Calculated properties

According to B2GP-PLYP-D3(BJ)//ωB97X-D3(BJ), gas-phase InCl2(OH) fragmentation yielding InCl2 and OH (remark: not checked against measurements) has a bond dissociation energy at 0 K of 3.43 eV.
At the rev-vdW-DF2 level, MoO2Br on the (110) surface of molybdenum precovered with 10.7 oxygen atoms per nm² (slab cell with a surface area of 1.12 nm²) (remark: the layer rearranges into a higher form than its reference, and a lower one may exist; the layer has a lower arrangement that the search missed) shows a q_ads (Bader) of -1.09 e, a Δφ on adsorption of -0.05 eV and a highest-frequency harmonic mode of the adsorbate of 620 cm⁻¹.
At the PBEsol + defect scattering theory level, Ir on the Co site in CoSi2 (space group Fm-3m) (remark: not checked against measurements) shows a residual resistivity increase per at.% of defects, dilute limit of 2.79 μΩ cm per at.%.
At the HSE06 level, an Al antisite on the N site in 2H-AlN (charge +3, spin 1/2, about C1 symmetry, nucleus: N with 4 Al at 1.83 to 1.93 Å, 2.82 Å from the atom with the most spin) (remark: this charge is never the stable one) shows a PAW-sphere p spin population of the atom of 0.033 electrons.
At the HISS level, a Si dangling bond (backed by two Si and one Ge, a model of the Pb1 centre) near the interface of SiO2 on Si0.75Ge0.25(001) with the in-plane lattice parameter of the Si0.75Ge0.25 fixed to that of Si (1.0 Å into the Si0.75Ge0.25 from interface 1, total charge 0, reaction: Si• + HF → Si-F + H) (remark: one path at one site in one model; an end point may not be fully relaxed; the path dips below its start; not checked against measurements) shows an initial-state energy, EIS, with the lone neutral dangling bond and HF in the gas phase as the energy zero of -0.12 eV.
According to ωB97X-D3(BJ), the activated complex in the gas-phase protolytic reaction WCl6 + (CH3)2NNH2 → W(CH3N(CH3)NH)Cl5 + HCl (singlet pathway) has a r(W–Cl) for the bond being broken of 3.18 Å, an order of the breaking tungsten-chlorine bond from Mayer analysis of 0.49, a r(H–N) for the bond being broken of 1.07 Å, an order of the breaking hydrogen-nitrogen bond from Mayer analysis of 0.75, an incipient W–N bond distance of 2.16 Å and a Mayer bond order of the forming W-N bond of 1.20.
At the r²SCAN+rVV10 level, a single Cu adatom on the Ta(110) surface whose outermost layer is one-quarter W (remark: this method missed its lab check on metal adatoms; the added element's arrangement is assumed) shows an adsorption energy relative to the free atom (negative = bound) of -4.115 eV.
At the r2SCAN level, an In atom (bonded to 6 O at 2.09 to 2.22 Å) in non-crystalline InGaZnO4 formed by cooling at 3 kelvin per picosecond (defect-free, melt-quenched sample 8) (remark: such values missed their lab check, which had only other elements; a learned potential made the glass) shows a ¹¹⁵In NMR quadrupolar coupling parameter C_Q of -156 MHz and an EFG asymmetry parameter η of 0.85.
According to PBE0-D3(BJ)/SMD//B3LYP-D4 with no outer waters, the aqueous conversion of [Co(C2H3O2)(H2O)5]²⁺ (octahedral, singlet, ligand bound by 1 carboxyl O) to [Co(C2H4O2)(OH)(H2O)4]²⁺ (octahedral, quintet, ligand bound by 1 carboxyl O, protonated at carboxyl O) (balanced by liquid water; ligand, in any protonation state: acetate) (remark: not checked against measurements) has a ΔG° at 25 °C of 6.7 kJ mol⁻¹.
According to r²SCAN+rVV10, polar orthorhombic Hf0.5Zr0.5O2 (space group 29) with cation-site Y at 6.25% and compensating O vacancies on 1.56% of the O sublattice ((001)-oriented film at +2% epitaxial strain, biaxial, one Hf15Zr15Y2O63 special quasirandom structure, uniform switching through the t-phase) (remark: the tetragonal structure is no minimum here, so the path may pass by others) has an anion switching displacement relative to the cations (mean) of 0.493 Å and a path-averaged effective charge of an anion of -1.87 e.
At the ωB97M-V//ωB97X-D3(BJ) level, the gas-phase dissociation SnMeI⁺ → SnMe + I⁺ (remark: not checked against measurements) shows a D(0 K) of 4.75 eV.
At the rev-vdW-DF2 on r²SCAN+rVV10 geometries level, one Au atom on free-standing monolayer 1H-WSe2 with two neighbouring Se vacancies in the upper face (remark: the same calculation in r2SCAN+rVV10 missed its lab check) shows an Eb at the lowest-energy site, relative to the free atom (positive = bound) of 3.00 eV, a relative energy of the permeation transition state (reference: isolated atom) of 1.45 eV, an energy of the most strongly bound site measured from the adatom state on the pristine sheet of -2.14 eV and an energy at the through-sheet saddle point with respect to an adatom on the defect-free sheet of 2.31 eV.
According to rev-vdW-DF2, a single Pt adatom on Si(111), with one CH3 on each top Si atom (including reactive configurations with the surface) (remark: the same calculation in r2SCAN+rVV10 missed its lab check; includes a reaction with the surface; the program warned about an electronic state) has a binding energy relative to the free atom (positive = bound) of 4.03 eV.
According to r²SCAN on HSE06 geometries, B on Ga's site next to a vacancy of Ga in wurtzite GaN (space group P63mc) (charge -1, spin 1, about C1 symmetry, nucleus: B with 4 N at 1.60 to 1.66 Å, part of the defect, 1.6 Å from the atom with the most spin) (remark: in a test radical the isotropic part was over 25% off the all-electron value) has a ¹¹B isotropic HFCC of -13.0 MHz and a ¹¹B anisotropic hyperfine constant b (A∥ = a + 2b) of 1.29 MHz.
At the harmonic transition-state theory on rev-vdW-DF2 level, SiI2N(C(CH3)(NCH3))(CH3)* → Me-amd* + SiI2* on the Ni/Si-terminated NiSi(111) surface (Me-amd: N,N'-dimethylacetamidinate) (remark: this method missed its lab check on barriers; the surface itself rearranges; a bond is so stretched that an adsorbate may be little more than its pieces; only an estimate, as no saddle converged) shows a log10 of the reverse rate constant in s⁻¹ at 300 °C, per site at unit coverages of 4.7.
At the HISS level, Te on the O site in monoclinic Ga2O3 (at the O site with 3 Ga neighbors (average distance 1.91 Å), spin moment 1 μB in the +1 charge state and 0 μB in the 0 charge state) (remark: one charge is never the lowest (negative U); this method missed its lab check) shows an ε(+/0) − Ev of 2.63 eV and an Ec − ε(+/0) of 2.76 eV.
At the DD-r²SCAN level, a vacant C site complexed with P on the Si site in 4H-SiC (most stable configuration of each charge state) (remark: not checked against measurements) shows a defect relaxation volume in charge state -1 at EF = E_VBM of -2.0 Å3, a defect relaxation volume in charge state -1 at EF = E_CBM of -2.5 Å3, a dE_f/dε_∥ ((001) biaxial strain, tension positive, charge state -1, EF = E_VBM) of 141 meV/%, a strain derivative of the defect formation energy for uniaxial stress along [100] (tensile strain positive), charge state -1, EF at the VBM, minimum over defect orientations of -79 meV/% and an upper limit over orientations of the formation energy vs. tensile strain slope, uniaxial stress along [100], charge -1, Fermi energy at the valence band edge of 179 meV/%.
According to unimolecular rate theory on PBE0-D3(BJ), gaseous Ru(cymene)(tmm) (10 Pa in 100 Pa of N2, cymene: p-cymene, tmm: trimethylenemethane) (remark: the same calculation in ωB97M-V missed its lab check on main-group rates) has a decadic logarithm of the maximum total rate coefficient for single-step unimolecular decomposition in s⁻¹ at 100 °C of -21.3, a decadic logarithm of the maximum total rate coefficient for single-step unimolecular decomposition in s⁻¹ at 200 °C of -12.6, a decadic logarithm of the maximum total rate coefficient for single-step unimolecular decomposition in s⁻¹ at 300 °C of -7.0, a decadic logarithm of the maximum total rate coefficient for single-step unimolecular decomposition in s⁻¹ at 400 °C of -3.0 and a minimum possible temperature for the overall single-step unimolecular decomposition rate to reach 0.01 s⁻¹ of 430 °C.
At the harmonic transition-state theory on rev-vdW-DF2 level, the reaction SiH3CH3* → CH3* + SiH3* on Si-terminated PtSi(011) (axes b < a < c) (remark: this method missed its lab check on barriers) shows a log10 of the forward rate constant in s⁻¹ at 200 °C of -1.2, a log10 of the forward rate constant in s⁻¹ at 300 °C of 0.9, a log10 of the forward rate constant in s⁻¹ at 400 °C of 2.5, a log10 of the reverse rate constant in s⁻¹ at 300 °C, per site at unit coverages of -10.6 and a log10 of the reaction probability per gas-surface collision at 300 °C of -11.4.
According to rev-vdW-DF2, W_4 supported on α-cristobalite SiO2(101) with Si-CH3 groups at a coverage of 4.9 nm⁻² (not reacted with the substrate) (remark: the same calculation in r2SCAN+rVV10 missed its lab check; a lower flat form between the capping groups may have been missed; the flat form isn't level) has an energy of the heaped or upright form less the flat-lying form of -0.61 eV.
At the RPBE-D3(0) on r²SCAN+rVV10 geometries level, a single argon atom on a pristine suspended single-layer 1H-MoS2 membrane (remark: r2SCAN+rVV10 missed its lab check on the few such cases measured) shows a physisorption energy E_phys (negative if exothermic) of -0.093 eV.
At the r²SCAN ΔSCF level, a Zn atom (with a share of the trapped electrons; neighbours O at 1.94 and 2.10 Å; nearest metal Zn at 2.59 Å; 2.65 Å from the defect) at interstitial H (charge -1; as a hydroxyl; nearest metals Zn at 2.5 Å, Zn at 2.6 Å, In at 2.7 Å, In at 2.9 Å and Zn at 2.9 Å) in amorphous In-Ga-Zn oxide (In:Ga:Zn = 2:1:3) (remark: not checked against measurements; a learned potential made the glass; it may ionize in a larger cell; metals trap two of the electrons, and in HSE06 such forms are almost never as stable as charge +1; without the cell's charged background, about 0.2 eV higher per unit of positive charge) shows a Zn 2p binding energy relative to the average for zinc in the defect-free film of -0.13 eV.
At the HSE06-D3(BJ)//r²SCAN+rVV10 level, the etch reaction ScF3(s) + 2 CH3OH(g) → ScF(OCH3)2(g) + 2 HF(g) of solid ScF3 (space group Pm-3m) (remark: only r2SCAN+rVV10 has a lab check's verdict) shows an overall ΔE per removed atom of 4.66 eV.
According to RPBE on rescaled r²SCAN geometries, an unsupported 1.78-nm-thick nanosheet with (111) faces, made of Ir (space group Fm-3m) (slab of 8 atomic layers, ordered N adlayer (7.8 atoms/nm²) on the top surface, 300 K, transport along [10-1]) (remark: not checked against measurements) has a ballistic conductance normalised to width of 33.4 G₀/nm, an area-normalized ballistic conductance of 1.44 ×10¹⁵ S/m², a conductance per unit cross section relative to bulk in the ballistic limit of 0.723, a (σ/τ)/(σ/τ)_bulk at equal constant τ of 0.507 and a ballistic conductance normalized to the clean-film value in the same crystallographic direction of 0.852.